r²SCAN+rVV10 run on TlBiP2S6 in P21 finished: magnetic moment per atom = 0.00 μ_B/atom
r²SCAN run on Sr3CaTi4O12 in C2 finished: density ρ = 4.85 g/cm3, energy above the lowest-energy combination of other phases = 11 meV atom⁻¹, atomisation energy per atom = 6.45 eV atom⁻¹